Computed values

compound, symmetry, method, result
WSc2B6, "P6/mmm, No. 191", r2SCAN, Im ε_inter at ħω = 0.5 eV 43; Im ε_inter at ħω = 0.75 eV 37; Im ε_inter at ħω = 1 eV 33; Im ε_inter at ħω = 1.25 eV 30; Im ε_inter at ħω = 1.5 eV 26; Im ε_inter at ħω = 2 eV 21
Rh4ZrMg3, "P4/mmm, No. 123", r2SCAN, Im ε_inter at ħω = 3 eV 11; Im ε_inter at ħω = 5 eV 8.9
Ta3Mg5N8, "R-3m, No. 166", r2SCAN, Im ε_inter at ħω = 3 eV 4.3; Im ε_inter at ħω = 5 eV 4.1
Sn2AuSb2, "Pbam, No. 55", r2SCAN+rVV10, Im ε_inter at ħω = 0.5 eV 124; Im ε_inter at ħω = 0.75 eV 81; Im ε_inter at ħω = 1 eV 62; Im ε_inter at ħω = 1.25 eV 46; Im ε_inter at ħω = 1.5 eV 38; Im ε_inter at ħω = 2 eV 28
Sn2PtCa, "Cmcm, No. 63", r2SCAN, Im ε_inter at ħω = 0.5 eV 36; Im ε_inter at ħω = 0.75 eV 28; Im ε_inter at ħω = 1 eV 21; Im ε_inter at ħω = 1.25 eV 16; Im ε_inter at ħω = 1.5 eV 17; Im ε_inter at ħω = 2 eV 19
Mg5ZrIr6, Cmmm, r2SCAN, Im ε_inter at ħω = 0.5 eV 60; Im ε_inter at ħω = 0.75 eV 20; Im ε_inter at ħω = 1 eV 10; Im ε_inter at ħω = 1.25 eV 7.8; Im ε_inter at ħω = 1.5 eV 7.3; Im ε_inter at ħω = 2 eV 15
CuNi9Ge2, "P4/mmm, No. 123", r2SCAN, Im ε_inter at ħω = 3 eV 9.5; Im ε_inter at ħω = 5 eV 7.8
BiPtPd4, "C2/m, No. 12", r2SCAN, Im ε_inter at ħω = 0.5 eV 109; Im ε_inter at ħω = 0.75 eV 73; Im ε_inter at ħω = 1 eV 57; Im ε_inter at ħω = 1.25 eV 45; Im ε_inter at ħω = 1.5 eV 33; Im ε_inter at ħω = 2 eV 24
La3BC3, "Cmcm, No. 63", r2SCAN, Im ε_inter at ħω = 3 eV 11; Im ε_inter at ħω = 5 eV 5.9
Hf2Pd4Cu3, C2/m, r2SCAN, Im ε_inter at ħω = 3 eV 17; Im ε_inter at ħω = 5 eV 11
AgAuZn2, P4/mmm, r2SCAN, Im ε_inter at ħω = 0.5 eV 54; Im ε_inter at ħω = 0.75 eV 17; Im ε_inter at ħω = 1 eV 6.1; Im ε_inter at ħω = 1.25 eV 3.4; Im ε_inter at ħω = 1.5 eV 4.3; Im ε_inter at ħω = 2 eV 12
Pt3Mg2Y3, "P6_3/mcm, No. 193", r2SCAN, Im ε_inter at ħω = 0.5 eV 74; Im ε_inter at ħω = 0.75 eV 53; Im ε_inter at ħω = 1 eV 44; Im ε_inter at ħω = 1.25 eV 36; Im ε_inter at ħω = 1.5 eV 26; Im ε_inter at ħω = 2 eV 15